| crystal | symmetry | functional | remark | mixing enthalpy with respect to P4/nmm ZnSe and P4/nmm CdSe [meV atom⁻¹] |
|---|---|---|---|---|
| tetragonal ordered Zn₀.₅Cd₀.₅Se | P-4m2, #115 | PBE+D3(BJ) | doubtful: the cell and its end members may not have kept one structure | 58.41 |